* Ga6P5As (P-4m2), +1% axial strain along [100] at fixed cross-section: revPBE (remark: doubtful) conduction-band effective mass 0.32 m₀